Simulation summary

formula, space group, case, method, result, expt.
tetragonal titanium manganese nitride Ti5Mn7N2, "I-4m2, No. 119", -, r2SCAN, calculated energy gap 0.00 eV, -
cubic AlN (aluminum nitride), "Pm-3n, No. 223", -, r2SCAN, ρ 2.70 g/cc; energy relative to competing phases 134 meV per atom; cohesive energy E_c 5.69 eV/atom, "AlN (P63mc): cohesive energy 266.96 kcal/mol (enthalpy of atomisation at 298.15 K); AlN (wurtzite, P63mc): density 3.3 g/cm³ (298 K)"
monoclinic ytterbium molybdenum nitride Yb2MoN4, "P21/c, No. 14", -, r2SCAN, net spin moment 0.00 μB/atom, -
zinc-blende lithium iodide, -, type: rock salt, derived from the RPA on a second structure type (on r2SCAN's orbitals), unsigned energy difference vs. the rock salt polymorph (RPA) 11 meV per atom, -
FeGaB, P-6m2, -, r2SCAN, net spin moment 0.00 μB/atom, -
YMnAl4, F-43m, -, r2SCAN, net spin moment 0.00 μB/atom, -
monoclinic scandium tin sulfide Sc2SnS4, "P2/m, No. 10", -, r2SCAN+rVV10, net spin moment 0.00 μB/atom, -
orthorhombic magnesium indium oxide MgInO2, "Immm, No. 71", -, r2SCAN, atomic volume 13.1 Å^3/atom, -
MgV2Se4, C2/m, -, HSE06+D3, ΔE_f -1.22 eV/atom, -
Sb4Se5S, P21/m, -, r2SCAN+rVV10, ΔE_f -0.29 eV/atom, -
MoO2, P63/mmc, -, HSE06, calculated energy gap 1.18 eV, -
cuprostibite (dicopper antimonide), -, -, r2SCAN, net spin moment 0.00 μB/atom, -
tetragonal Co3B (tricobalt boride), "I-4, No. 82", -, r2SCAN, anisotropy field μ0H_A (self-consistent r2SCAN) 0.5 T; self-consistent r2SCAN magnetic hardness parameter 0.40; upper bound on (BH)_max from self-consistent r2SCAN 351 kJ/m³; magnetisation μ_0M computed with the r²SCAN functional 1.43 T, -
Y2Re3Rh3B4, P6/mmm, no spin, r2SCAN, atomic volume 13.4 Å^3/atom, -
rhombohedral bismuth copper indium selenide BiCuInSe4, "R-3m, No. 166", -, r2SCAN+rVV10, ΔE_f -0.45 eV/atom, -
cubic lead nickel oxide PbNi6O8, "Fm-3m, No. 225", -, r2SCAN+U, B_0 163 GPa, -